| compound | space group | system | method | IP [eV] |
|---|---|---|---|---|
| beryllium zinc telluride (Be2ZnTe3) | #9 | (010)-oriented surface, 12.2 Å thick layer | r2SCAN+rVV10 | 5.4 |
| CsBr3 | Pnma | (010) surface, 16.4 Å film | TASK | 6.3 |
| InAl2P2Sb | I-4m2 | (100) surface, 8.2 Å film | LDA | 5.0 |
| La2ZnTiO6 | P21/c | (010) surface, 8.4 Å film | r2SCAN | 6.0 |